Simulation summary

compound & space group & theory & net spin moment [μB per atom] \\
\hline
orthorhombic LiB2C2 & Pnnm, no. 58 & r²SCAN & 0.0 \\
RbAl(CN2)2 & I4/mcm & r²SCAN & 0.0 \\
SeO3Cl2 & Cm & r2SCAN+D4 & 0.0 \\
orthorhombic TaSrTlO4 & Cmc21, no. 36 & HSE06 & 0.0 \\
orthorhombic ZnMg2N2 & Pnnm, no. 58 & HSE06 & 0.0 \\
LiGd2RuO6 & P21/c & PBE & 1.1 \\
tetragonal AlAuNi2 & P4/mmm, no. 123 & r²SCAN & 0.0 \\
monoclinic GaFe4CoO8 & P2/m, no. 10 & r2SCAN+U & 1.1 \\
orthorhombic CaBeC2O6 & C2221, no. 20 & r²SCAN & 0.0 \\
trigonal PdCl2 & P-3, no. 147 & r2SCAN+rVV10 & 0.0 \\
MnNbAsO2 & Ama2 & r²SCAN & 0.0 \\
orthorhombic RbBF4 & Pnma, no. 62 & r²SCAN & 0.0 \\